Computed values

ωB97X-D3(BJ) run on the reactant complex of the gas-phase abstraction Al(C2H5)3 + Br → Al(C2H4)(C2H5)2 + HBr, doublet finished: ΔS(298 K, 1 bar) relative to separated reactants = -107.4 J/(mol K), length of the additional Al-Br bond between the two reactants = 2.30 angstrom, Al-Br Mayer bond order (extra bond between the reactants) = 1.05, Hirshfeld fragment charge (first reactant) = 0.25 e, sum of atomic spin populations over the first reactant = 0.97